DFT-PBEsol gives an atomically thin sheet of Sc2Sb2SeS3Te2 (remark: doubtful) an ionization energy of 6.10 eV.
DFT (r2SCAN) predicts that an atomically thin sheet of MoSSe has an ionization energy of 5.83 eV.
WC predicts that an atomically thin sheet of BiSbSe3 has an ionization energy of 5.57 eV.
HSE06@PBE gives a sheet of Sb2Te2Se an ionization energy of 5.19 eV.
DFT-PBE gives an atomically thin sheet of Hf2Zr2Se3S5 (ε_biax = +1.5% in plane) an ionization energy of 6.12 eV.
r²SCAN+rVV10 predicts that an atomically thin sheet of WMoSe4 (tungsten molybdenum selenide) (in the unit cell of WMoS4) has an ionization energy of 5.29 eV.
hybrid DFT (HSE06) predicts that an atomically thin sheet of Pb3GeSSe2Te (remark: doubtful) has an ionization energy of 4.93 eV.
HSE03 predicts that an atomically thin sheet of GaS (gallium sulfide) (in the unit cell of GaSe) has an ionization energy of 6.44 eV.
DFT-PBE gives an atomically thin sheet of NbReS3Se (remark: doubtful) an ionization energy of 5.74 eV.
PBE0@PBE predicts that a sheet of Sn2PtS3Se3 (remark: doubtful) has an ionization energy of 6.58 eV.
PBE0@PBE gives an atomically thin sheet of Sn2SSe an ionization energy of 4.69 eV.
DFT (LDA) gives an atomically thin sheet of GeTaVS6 (in the unit cell of SnTaVS6) an ionization energy of 5.96 eV.
DFT-PBE gives an atomically thin sheet of Ga4Te2SeS (remark: doubtful) an ionization energy of 5.54 eV.
HSE06@PBE gives an atomically thin sheet of GaSbSeTe2 (remark: doubtful) an ionization energy of 4.88 eV.
DFT-PBE predicts that an atomically thin sheet of SnSSe (remark: doubtful) has an ionization energy of 5.96 eV.
DFT-PBEsol predicts that an atomically thin sheet of Sb4Se3Te3 (uniaxial Δa/a0 = +1.5%, with a the shortest lattice vector) has an ionization energy of 5.29 eV.